Simulation summary

crystal & system & method & remark & result \\
\hline
Si(100)-2×1 surface with one OH and one H per dimer and all OH groups aligned on one side of the row & reaction O-H* + SiCl4 → O-SiCl3* + HCl (first ligand exchange), 1.18 nm² cell & transition-state theory on rev-vdW-DF2//r²SCAN+rVV10 & r2SCAN+rVV10 missed its lab check on barriers & log10 of the rate constant (s⁻¹) for reaction from the adsorbed state at 300 °C 7.4; log10 of the rate constant (s⁻¹) for reaction from the adsorbed state at 400 °C 8.0 \\
2×1-reconstructed Si(001), otherwise H-terminated & reaction F* + H* → HF(g) (recombinative desorption) at neighbouring atoms of two dimers in one row (Ge-F and Ge-H), 2.36 nm² cell & transition-state theory on RPBE//r²SCAN+rVV10 & r2SCAN+rVV10 missed its lab check on barriers; a state with two lone dangling bonds may have a lower, spin-polarized form; the products lie above the transition state & log10(k/s⁻¹) at 400 °C 0.7; log10(k/s⁻¹) at 600 °C 3.6; log10(k/s⁻¹) at 800 °C 5.4; log10(k/s⁻¹) at 1000 °C 6.6 \\